Task: estimate the PBEsol result for PtPdSn8 (C222) (uniaxially strained by -1% along [100]).
Answer: density of states within about 0.2 eV of the Fermi level 0.344 states/eV per atom, energy relative to the unstrained cell 0.825 meV/atom and uniaxial stress, positive in tension -1.031 GPa

Q: What does PBEsol give for ordered Hf0.5Ti0.5GeSi (F222) ((001) in-plane biaxial strain of +2.4%)?
A: The density of states within about 0.2 eV of the Fermi level is 0.346 states/eV per atom, the energy relative to the unstrained cell is 14.13 meV/atom and the mean in-plane stress, positive in tension is 5.721 GPa.

Task: estimate the r2SCAN result for Ni2PdSn (Fm-3m).
Answer: density of states within about 0.2 eV of the Fermi level 0.558 states/eV per atom and mean Fermi velocity 6.058 10⁵ m/s

Task: estimate the LDA result for MnCoB2 (Pmn2_1) (uniaxially strained by +0.5% along [100]).
Answer: density of states within about 0.2 eV of the Fermi level 0.469 states/eV per atom, spin polarisation near the Fermi level -52.27 % and largest spin moment on one atom 1.833 μB

Q: What does LDA give for Sc2PCl (Fmmm)?
A: The density of states within about 0.2 eV of the Fermi level is 0.621 states/eV per atom.

Q: What does PBE give for cubic perovskite BaMoO3?
A: The density of states within about 0.2 eV of the Fermi level is 0.373 states/eV per atom.

Q: What does LAK give for Ti3Se4Te2 (P-3m1)?
A: The density of states within about 0.2 eV of the Fermi level is 0.304 states/eV per atom.

Task: estimate the rSCAN result for Nb6PtAu (Pm-3) (biaxially strained by -2.4% in the (001) plane, cell otherwise fixed).
Answer: density of states within about 0.2 eV of the Fermi level 1.115 states/eV per atom

Task: estimate the r2SCAN result for antiperovskite Fe3GaN.
Answer: density of states within about 0.2 eV of the Fermi level 0.649 states/eV per atom, spin polarisation near the Fermi level -66.37 % and largest spin moment on one atom 2.188 μB

Q: What does PBEsol give for Co2CuAl2 (R-3m) ((0001) in-plane biaxial strain of -1.2%)?
A: The density of states within about 0.2 eV of the Fermi level is 1.136 states/eV per atom, the spin polarisation near the Fermi level is -52.55 % and the largest spin moment on one atom is 1.064 μB.

Task: estimate the WC result for La2PbGeO6 (P4/mmm).
Answer: density of states within about 0.2 eV of the Fermi level 0.550 states/eV per atom

Q: What does LDA give for Ga4Se3Te3 (P2/m) (on the lattice of Al4Se3Te3)?
A: The density of states within about 0.2 eV of the Fermi level is 0.344 states/eV per atom.

Task: estimate the r2SCAN result for TaSbSe5 (I4mm).
Answer: density of states within about 0.2 eV of the Fermi level 0.449 states/eV per atom

Q: What does PBE give for PdSn4 (Ccce) ((100) in-plane biaxial strain of -1.5%) (remark: doubtful)?
A: The density of states within about 0.2 eV of the Fermi level is 0.344 states/eV per atom.

Task: estimate the PBE+D3 result for Ag3Sn (P-6m2) (at 7.5 GPa).
Answer: density of states within about 0.2 eV of the Fermi level 0.256 states/eV per atom and mean Fermi velocity 12.85 10⁵ m/s

Q: What does LDA give for TiMo (Pm-3m)?
A: The density of states within about 0.2 eV of the Fermi level is 1.606 states/eV per atom and the mean Fermi velocity is 4.385 10⁵ m/s.

Q: What does PBE give for HfTaCN (P3m1)?
A: The density of states within about 0.2 eV of the Fermi level is 0.200 states/eV per atom, the mean Fermi velocity is 4.868 10⁵ m/s, the Drude plasma energy (mean over directions) is 3.693 eV, the Drude plasma energy (in the basal plane) is 3.049 eV, the Drude plasma energy (along c) is 4.724 eV and the resistivity times mean free path, ρλ (mean over directions) is 20.57 10⁻¹⁶ Ω m².

Q: What does PBE give for Mn5FeSn2 (Amm2) ((010) in-plane biaxial strain of +1.2%)?
A: The density of states within about 0.2 eV of the Fermi level is 0.869 states/eV per atom, the spin polarisation near the Fermi level is 7.41 %, the largest spin moment on one atom is 1.825 μB, the energy relative to the unstrained cell is 3.425 meV/atom and the mean in-plane stress, positive in tension is 3.263 GPa.

Q: What does r2SCAN give for SiSBr2 (C2/m)?
A: The density of states within about 0.2 eV of the Fermi level is 0.287 states/eV per atom.

Q: What does LDA give for BiTe (Fm-3m)?
A: The density of states within about 0.2 eV of the Fermi level is 0.782 states/eV per atom.

Task: estimate the PBEsol result for Cu2TlSe2 (I4/mmm).
Answer: density of states within about 0.2 eV of the Fermi level 0.458 states/eV per atom

Q: What does r2SCAN give for ordered In0.5Ga0.5Sb (Cm)?
A: The density of states within about 0.2 eV of the Fermi level is 0.376 states/eV per atom and the mean Fermi velocity is 9.506 10⁵ m/s.

Q: What does r2SCAN give for LuYOsMg (F-43m)?
A: The density of states within about 0.2 eV of the Fermi level is 0.583 states/eV per atom and the mean Fermi velocity is 4.608 10⁵ m/s.

Task: estimate the PBEsol result for BiNbTe5 (Pm) (on the lattice of TaNbTe5).
Answer: density of states within about 0.2 eV of the Fermi level 0.738 states/eV per atom

Q: What does WC give for SrNi2Ge2 (I4/mmm)?
A: The density of states within about 0.2 eV of the Fermi level is 0.633 states/eV per atom.

Task: estimate the LDA result for NiAuRuAl (Pmmm) (at 9 GPa).
Answer: density of states within about 0.2 eV of the Fermi level 0.829 states/eV per atom and mean Fermi velocity 2.604 10⁵ m/s

Q: What does AM05 give for ordered Rb0.5K0.5Ag (Fm-3m) (at p = 2 GPa)?
A: The density of states within about 0.2 eV of the Fermi level is 0.145 states/eV per atom.

Task: estimate the LDA result for Cu6AlGe (Pmm2) (in the Cu6AlSn lattice).
Answer: density of states within about 0.2 eV of the Fermi level 0.291 states/eV per atom

Task: estimate the PBEsol result for Cd (Fm-3m).
Answer: density of states within about 0.2 eV of the Fermi level 0.375 states/eV per atom, elastic constant C11 89.48 GPa, elastic constant C12 47.90 GPa and elastic constant C44 -2.19 GPa

Task: estimate the PBEsol result for HfMoCN (P3m1).
Answer: density of states within about 0.2 eV of the Fermi level 0.351 states/eV per atom and mean Fermi velocity 3.610 10⁵ m/s

Task: estimate the LDA result for Mg2BiTe2 (P63/mmc).
Answer: density of states within about 0.2 eV of the Fermi level 0.806 states/eV per atom

Task: estimate the r2SCAN+rVV10 result for CoPd2NiGe4 (Pm) (biaxially strained by +2% in the (001) plane, cell otherwise fixed).
Answer: density of states within about 0.2 eV of the Fermi level 0.322 states/eV per atom